compound  case  method  remark  result
methylated amorphous SiO2 with 2.8 Si-CH3/nm² and 1.4 OH/nm² (model of SiOCH)  reaction C5H10F3OSi* + H* → C5H11F3OSi at a full inhibitor layer of (dimethylamino)dimethyl(3,3,3-trifluoropropyl)silane (bound by SiMe2(C2H4CF3)(NMe2) + H* → SiC5H10F3* + C2H7N; 0.7 per nm²), 1.45 nm² supercell  ωB97M-V//r2SCAN+rVV10  r2SCAN+rVV10 missed its lab check on layers' densities and losses; a higher saddle may lie on the way; from a constrained structure, not a true saddle; one patch of a glass that a learned potential made; the saddle may be that of another motion; the slab may have a lower form  activation energy (E_act) 6.08 eV
substrate-free HfO2 film 6 cation layers thick, cut parallel to the (110) plane of the tetragonal P42/nmc crystal  indexed using lattice constants 3.6 × 3.6 × 5.2 Å, O-to-N exchange, 1 × (3 O out, 2 N in) per face per lateral cell of 26 Å²  r2SCAN+rVV10  not checked against measurements; it may have no barrier to the lower form; only metastable  mean interplanar spacing of cation planes 1 and 2 over both film surfaces, indexed from each surface inwards 2.454 angstrom; mean interplanar spacing of cation planes 2 and 3 over both film surfaces, indexed from each surface inwards 2.532 angstrom; mean interplanar spacing of cation planes 3 and 4 over both film surfaces, indexed from each surface inwards 2.503 angstrom